Calculated properties

According to r2SCAN+rVV10, monoclinic K$_{2}$Mg$_{2}$SeS$_{2}$ (space group #12) has a quadrupole coupling size (S) of 2.77 MHz and a highest NQR line (S) of 1.53 MHz.

According to r2SCAN, the 237Np Mössbauer spectrum of monoclinic Rb$_{3}$NpF$_{7}$ (space group #8) has an isomer shift against NpAl2 (Np) of -6 mm/s.

According to r2SCAN, rhombohedral Rb$_{3}$Re$_{2}$O$_{8}$ (space group #166) has a sizes of spin moments (with spin-orbit coupling, Re) of 0.17 μB and a net spin moment (with spin-orbit coupling) of 0.97 μB per formula unit.

At the r2SCAN level, monoclinic SrHAsO$_{4}$ (space group #13) shows an electron mass (at 15° from [101]) of 0.43 m_e, an electron mass (along b) of 0.48 m_e and an electron mass (at 3° from [10−1]) of 0.51 m_e.

At the r2SCAN level, orthorhombic Y$_{2}$(SO$_{4}$)$_{3}$ (yttrium sulfate) (space group #60) shows a formation energy of -2.32 eV per atom. Experimentally, Y2(SO4)3 (phase not stated) has a formation enthalpy of -3952 kJ/mol (298 K).

According to r2SCAN+rVV10, C18H34Ge4S2 (space group P-1) has a volume of 10.8 Å³ per atom.

According to r2SCAN, tetragonal Ca$_{4}$ScMg$_{5}$ (space group #123) has a mean Bader basin volume (Ca) of 18.2 Å³, a mean Bader basin volume (Sc) of 21.2 Å³ and a mean Bader basin volume (Mg) of 40.3 Å³.

At the HSE06 level, orthorhombic ordered BaSe$_{0.2}$S$_{0.8}$ (space group #71) shows a computed least direct gap of 3.03 eV and a computed band gap with spin-orbit coupling of 2.91 eV.

According to r2SCAN+rVV10, triclinic Pu$_{2}$HCl$_{8}$ (space group #2) has an energy above hull of 24 meV/atom, a cohesive energy of 3.82 eV/atom, a density of 4.67 g/cm³ and a formation energy with spin-orbit coupling of -1.984 eV/atom.

At the r2SCAN level, K4V(CN)6 (space group P21/c) shows a net magnetic moment of 0.09 μB per atom.

At the HSE06 level, lead-zinc melilite (Pb$_{2}$ZnSi$_{2}$O$_{7}$) shows a computed band gap of 4.17 eV.

According to r2SCAN, Ca2P2O7·2H2O (space group P-1) has a nearest neighbours (H–O) of 0.98 Å, a nearest neighbours (P–O) of 1.50 Å and a nearest neighbours (Ca–O) of 2.28 Å.